Computed values

formula & symmetry & system & functional & θ$_{D}$ from the mean sound velocity [K] \\
\hline
LiO$_{2}$Ta & P6$_{3}$/mmc, #194 & - & PBEsol & 538.8 \\
C$_{3}$SZr$_{4}$ & Cmmm, #65 & - & SevenNet-0 (machine-learned potential) & 598.4 \\
Ga$_{2}$Pt$_{2}$Rh & Cmmm, #65 & - & PET-OMat-S (machine-learned potential) & 206.9 \\
AlHfNTi$_{2}$ & Cmcm, #63 & - & PET-OMat-S (machine-learned potential) & 493.4 \\
AgAl & P$\bar{6}$m2, #187 & 1 + 1 superlattice & HSE06 & 312.2 \\
AgGaSSe & Pmm2, #25 & 1 + 1 superlattice & SevenNet-0+D3(BJ) (machine-learned potential) & 189.3 \\
Sc3Hf & P21/m & - & PET-OMAD-S (machine-learned potential) & 265.2 \\
ordered Sc$_{0.5}$In$_{0.5}$N & Pmm2, #25 & 3 + 3 superlattice & PBEsol & 407.5 \\
Mg4NiPdAl2 & P-6m2 & 1 + 1 superlattice & MACE-MPA-0 (machine-learned potential) & 427.8 \\
AuPdTa$_{5}$V & Pmm2, #25 & 1 + 1 superlattice & PET-OMat-S (machine-learned potential) & 266.3 \\
Ce2AgAuGe2 & P3m1 & 1 + 1 superlattice & PET-OMat-S (machine-learned potential) & 239.4 \\
CuMg$_{2}$Sr & Cmcm, #63 & - & PET-MAD-S 1.6 (machine-learned potential) & 265.7 \\
AlCr$_{5}$GaMo & Pmm2, #25 & 1 + 1 superlattice & MACE-MPA-0 (machine-learned potential) & 533.2 \\
Ga2TeSSe & Cc & - & PET-OMAD-S (machine-learned potential) & 199.0 \\
Ag$_{3}$Cu$_{2}$Zr & Imm2, #44 & - & MACE-MPA-0 (machine-learned potential) & 302.4 \\
ordered In$_{0.5}$Ga$_{0.5}$P & P3m1, #156 & 2 + 2 superlattice & r2SCAN & 357.6 \\
BMoW & P4/nbm, #125 & 2 + 2 superlattice & PBEsol & 502.5 \\
InAl2PSb2 & Imm2 & - & PET-OMat-S (machine-learned potential) & 278.8 \\
CrMoP$_{2}$ & P$\bar{6}$m2, #187 & 2 + 2 superlattice & HSEsol & 717.3 \\
AlMo$_{6}$Pt & Pm$\bar{3}$, #200 & 1 + 1 superlattice & EAM (force field) & 418.4 \\
SrCaNb2O6 & P4/mmm & 1 + 1 superlattice & PBEsol & 542.9 \\
InGa3PNAs2 & Pm & 2 + 2 superlattice & PET-OMat-S (machine-learned potential) & 319.2 \\
Co$_{2}$IrMo$_{4}$Rh & P4/mmm, #123 & 1 + 1 superlattice & PBEsol & 486.5 \\
V3Mo3RhGa & R3 & 1 + 1 superlattice & PET-OMat-S (machine-learned potential) & 435.6 \\